Formula  Symmetry  Case  Method  Remark  Result
InGa2Al2As5  Cm  -  r2SCAN meta-GGA  -  ρ 4.754 g/cm^3; average distance from each atom to its closest neighbor 2.470 angstrom; lattice parameter along the a axis 21.17 angstrom; b 4.070 angstrom; cell parameter along the c axis 5.754 angstrom; cell angle beta (conventional cell) 105.8 degrees
intermetallic NiCu2Sn4  #12  +2% uniaxial strain along [001]  HSE06 hybrid DFT  -  mean atomic volume 19.2 Å3/atom
niobium silicide (NbSi2)  #63  -  DFT-LDA  -  density of states within about 0.2 eV of the Fermi energy 0.424 states/eV per atom
CaRuO4F  #12  -  DFT-LDA  -  density of states within about 0.4 eV of the Fermi energy 0.531 states/eV per atom; near-EF spin polarization 22.43 %; largest atomic spin magnetic moment 0.417 Bohr magnetons
lithium rhenium chloride (Li2ReCl6)  #148  -  r2SCAN+D3(BJ)  -  mean atomic volume 21.3 Å3/atom
rock-salt GaN  #225  +2% uniaxial strain along [001]  GGA-PBEsol  -  strain energy 2.514 meV per atom; uniaxial stress σ (positive in tension) 4.578 GPa
Al3B2Sb5  #160  -  PBE0+SOC  -  theoretical VBM–CBM gap 0.70 eV
InGaSTe  #164  -1.5% biaxial strain in the (0001) plane, other dimensions held  PET-MAD-S 1.6+D3(BJ) (machine-learned potential)  without LO-TO splitting  highest phonon wavenumber at q = 0 (without LO–TO splitting) 302 cm-1
K2HfF4Cl2  #12  -  r2SCAN meta-GGA  doubtful: two programs disagree under PBEsol  conduction-band effective mass 3.53 m0
Nb2BC  #38  on the lattice of V2BC  HSE06 hybrid DFT  -  density of states within about 0.2 eV of the Fermi energy 0.244 states/eV per atom; mean magnitude of the group velocity on the Fermi surface 9.133 10⁵ m/s
Mg2Zn2SSe3  #156  +1% uniaxial strain along [11-20]  r2SCAN meta-GGA  -  lowest zone-center optical phonon frequency (negative if imaginary) 40.43 cm-1; mean electronic dielectric constant ε∞ 5.064; static refractive index n(0) averaged over directions 2.250
lead tin selenide (PbSn5Se6)  #12  -  MACE-MPA-0 (machine-learned potential)  -  mean atomic volume 28.1 Å3/atom
intermetallic ScRhPt2  #123  +2% uniaxial strain along [100]  HISS  -  theoretical VBM–CBM gap 0.00 eV
ScPdAg  I4mm  -  PET-OMat-S (machine-learned potential)  -  elastic modulus C44 44.18 GPa; Poisson's ratio (Voigt–Reuss–Hill average) 0.356
In2B2P3As  #115  -  HSE06 hybrid DFT  -  mean atomic volume 18.3 Å3/atom
cobalt aluminum silicide (CoAlSi)  #11  at 6 GPa  r2SCAN meta-GGA  -  lowest zone-center optical phonon frequency (negative if imaginary) 195.7 cm-1
Sr5Se4Te  Immm  +3.6% uniaxial strain along [001]  r2SCAN0  -  theoretical minimum direct band gap 3.737 eV
Cs2RbAuC4N4  Cc  -  HSE06 hybrid DFT  -  theoretical VBM–CBM gap 5.41 eV
CoIr2Si6  P-3m1  -  GGA-PBEsol  -  E_f -0.55 eV atom⁻¹
Ta3GeC  #63  -  HSE06 hybrid DFT  -  E_f -0.64 eV atom⁻¹
cubic spinel CdIn2O4  -  +1.2% biaxial strain in the (111) plane  SOGGA11  -  strain energy 2.200 meV per atom; mean in-plane stress (negative in compression) 2.412 GPa
intermetallic MoPt2Ni  #123  -  SOGGA  -  density of states within about 0.2 eV of the Fermi energy 1.320 states/eV per atom; mean magnitude of the group velocity on the Fermi surface 2.742 10⁵ m/s; near-EF spin polarization 8.45 %; largest atomic spin magnetic moment 0.767 Bohr magnetons
intermetallic ZnAgIn  #129  on the lattice of AuAgIn  optB88-vdW  -  theoretical VBM–CBM gap 0.00 eV
Be2Br3I  #8  -  CAM-B3LYP  -  theoretical minimum direct band gap 8.942 eV
CaRu2SiP  #107  -  GGA-PBEsol  -  theoretical VBM–CBM gap 0.00 eV
In2Ga2As3Sb  P3m1  +1% biaxial strain in the (0001) plane  PET-OMat-S (machine-learned potential)  -  mean atomic volume 28.8 Å3/atom
Mg2Sn4S5Se  #25  -  MACE-MPA-0 (machine-learned potential)  -  E_f -0.68 eV atom⁻¹
intermetallic MgPd2Ag  #123  -  HSE12s  -  theoretical VBM–CBM gap 0.00 eV
Zn3PI3  Pm  -  B1WC  -  theoretical minimum direct band gap 2.935 eV
sodium yttrium sulfide (NaYS2)  #141  -  AM05  doubtful: it includes the strain energy of another functional's geometry  E_f -1.78 eV atom⁻¹
beryllium manganese oxide (BeMn2O3)  #44  -  PET-OMat-S (machine-learned potential)  not the ground state  bulk modulus B0 122 GPa
Cu2GeSe2Te  #44  -  PET-OMAD-S (machine-learned potential)  without LO-TO splitting  highest phonon wavenumber at q = 0 (without LO–TO splitting) 251 cm-1